Ag2ZnGeTeS3 [Cm] was studied in DFT-r2SCAN, where its magnetization M equals 0.00 μ_B/atom.
LaMnSbO$_6$ [P312] was studied in DFT-HSE06, where its magnetization M equals 0.00 μ_B/atom.
Sc$_4$AsS$_3$ [I4/mmm] was studied in r2SCAN+rVV10, where its magnetization M equals 0.00 μ_B/atom.
Within r2SCAN+U, Cr$_2$UO$_6$ [P$\bar{3}$1m] is found to have a magnetization M of 0.00 μ_B/atom.
Ga3AlP4 [P-43m] was studied in DFT-r2SCAN, where its magnetization M equals 0.00 μ_B/atom.
Within r2SCAN+rVV10, BaZnGe [P63/mmc] is found to have a magnetization M of 0.00 μ_B/atom.
Within optB86b-vdW, Pb$_2$IBrF$_2$ [P4/nmm] is found to have a magnetization M of 0.00 μ_B/atom.
V6CoNi [Pm-3] was studied in DFT-r2SCAN, where its magnetization M equals 0.00 μ_B/atom.
Within r2SCAN+rVV10, Sr$_3$NiZn$_2$ [Pnma] is found to have a magnetization M of 0.00 μ_B/atom.
Within r2SCANh, orthorhombic MgGeN2 [Pna21] is found to have a magnetization M of 0.00 μ_B/atom.
AgZnAl$_2$ [R$\bar{3}$m] was studied in DFT-r2SCAN, where its magnetization M equals 0.00 μ_B/atom.
SrLuCuS$_3$ [Cmcm] was studied in DFT-r2SCAN, where its magnetization M equals 0.00 μ_B/atom.
Within DFT-r2SCAN, MgBeSi$_2$N$_4$ [I$\bar{4}$] is found to have a magnetization M of 0.00 μ_B/atom.
Within rev-vdW-DF2, Bi$_2$SeS$_2$ [Pnma] is found to have a magnetization M of 0.00 μ_B/atom.
Within r2SCAN0, Sr23CaZr4O32 [Cmmm] is found to have a magnetization M of 0.00 μ_B/atom.
Ir$_3$Cu [P4/mmm] was studied in DFT-r2SCAN, where its magnetization M equals 0.00 μ_B/atom.
V3GeN [Cmcm] was studied in DFT-r2SCAN, where its magnetization M equals 0.00 μ_B/atom.
Sr11MgV24O72 [Pm] was studied in DFT-r2SCAN, where its magnetization M equals 0.00 μ_B/atom.
theta-TaN was studied in DFT-r2SCAN, where its magnetization M equals 0.00 μ_B/atom.
Within HSE06+D3, Tl2TeO2F4 [C2/m] is found to have a magnetization M of 0.00 μ_B/atom.
ScMgAl$_2$ [P4/mmm] was studied in BEEF-vdW, where its magnetization M equals 0.00 μ_B/atom.
Within DFT-r2SCAN, Cu$_8$InGa$_7$O$_{16}$ [P1] is found to have a magnetization M of 0.00 μ_B/atom.
La10Te19 [P42/n] was studied in r2SCAN+rVV10, where its magnetization M equals 0.00 μ_B/atom.
Fe$_5$Co$_2$ [R$\bar{3}$m] was studied in OFR2, where its magnetization M equals 2.34 μ_B/atom.